r2SCAN+rVV10 predicts that CsBaAu2Sb2 (P-3m1) has a shear modulus μ of 20 GPa and an elastic modulus of 51 GPa.

r2SCAN+rVV10 predicts that monoclinic ZnIn$_{2}$(P$_{2}$S$_{6}$)$_{2}$ (P2/c, no. 13) has a net magnetization of 0.00 Bohr magnetons per atom.

HSE06 hybrid DFT predicts that monoclinic Zr$_{2}$O$_{3}$(TeO$_{3}$) (P2$_{1}$, no. 4) has a theoretical E$_{g}$ (direct) of 4.67 eV.

r2SCAN meta-GGA predicts that BaIr2P2 (C2/c) has a volumetric mass density of 9.69 g/cm³, an E$_{hull}$ (compound itself excluded from the hull) of -83 meV/atom, an E$_{coh}$ per atom of 5.62 eV per atom and a DOS at E$_{F}$ of 0.26 per eV per atom.

r2SCAN meta-GGA gives orthorhombic Ca$_{2}$LaMoO$_{5}$N (Cmc2$_{1}$, no. 36) a volume of 15.3 A^3/atom.

r2SCAN meta-GGA gives the rock-salt ScO (100) surface a surface energy σ of 1.08 J m-2.

HSE06 hybrid DFT predicts that Cu2MoTe4 (I-43m) has a theoretical energy gap of 0.84 eV.

r2SCAN meta-GGA predicts that orthorhombic TaAu$_{4}$Al (Cmmm, no. 65) has a volume of 17.0 A^3/atom.

r2SCAN meta-GGA predicts that orthorhombic PbV$_{2}$O$_{6}$ (Pbcn, no. 60) has a volumetric mass density of 5.98 g/cm³ and an E$_{coh}$ per atom of 5.53 eV per atom. As measured, PbV2O6 (Pnma) has a density of 5.88 g/cm³.

r2SCAN meta-GGA gives rhombohedral Tl$_{2}$ZrTeO$_{6}$ (R3, no. 146) a net magnetization of 0.00 Bohr magnetons per atom.

r2SCAN+rVV10 gives orthorhombic LaWB$_{4}$ (Cmmm, no. 65) a volume of 11.5 A^3/atom.

r2SCAN meta-GGA gives rhombohedral SrLaIr$_{4}$ (R-3m, no. 166) a net magnetization of 0.00 Bohr magnetons per atom.

r2SCAN+U gives $\mathrm{V_{O}}^{0}$ in trigonal LaMnSbO$_{6}$ (P312, no. 149) (O-rich growth conditions) a formation energy of 3.61 eV.

r2SCAN meta-GGA gives trigonal Zr$_{6}$Pb$_{2}$C$_{5}$ (P-3m1, no. 164) a net magnetization of 0.00 Bohr magnetons per atom.

r2SCAN meta-GGA gives the cubic Mg$_{16}$Al$_{13}$ (310) surface (I-43m, no. 217) a surface energy σ of 0.82 J m-2.

r2SCAN meta-GGA gives orthorhombic Mg$_{2}$SiO$_{4}$ (Pmma, no. 51) an electronic contribution to the dielectric constant from r2SCAN of 2.86.

r2SCAN+U+rVV10 gives Li2Mo3F20 (P-3) a volume of 13.1 A^3/atom.

r2SCAN meta-GGA predicts that the (211) surface of Sr2TiGeO6 (Fm-3m) has a surface energy σ of 1.20 J m-2.

r2SCAN+rVV10 predicts that monoclinic NiPd$_{7}$In$_{2}$Al$_{2}$ (Pm, no. 6) has a volumetric mass density of 10.05 g/cm³, an E$_{hull}$ (compound itself excluded from the hull) of 58 meV/atom, an E$_{coh}$ per atom of 4.68 eV per atom and a DOS at E$_{F}$ of 0.43 per eV per atom.

r2SCAN+rVV10 gives the cubic ordered TlBr$_{0.25}$Cl$_{0.75}$ (411) surface (Im-3m, no. 229) a surface energy σ of 0.35 J m-2.

r2SCAN meta-GGA gives the monoclinic Ti$_{10}$NbV$_{17}$S$_{48}$ (001) surface (C2/m, no. 12) a surface energy σ of 0.27 J m-2.

HSE06 hybrid DFT predicts that wurtzite-stannite copper zinc germanium sulfide (Pmn2₁, no. 31) has a net magnetization of 0.00 Bohr magnetons per atom.

HSE06 hybrid DFT gives monoclinic LiCu$_{3}$ZnSi$_{2}$S$_{7}$ (Cc, no. 9) a theoretical E$_{g}$ (direct) of 1.74 eV, a volumetric mass density of 3.50 g/cm³ and an E$_{hull}$ (compound itself excluded from the hull) of 23 meV/atom.

r2SCAN+U predicts that rhombohedral La$_{2}$AlCrO$_{6}$ (R-3, no. 148) has a net magnetization of 0.00 Bohr magnetons per atom.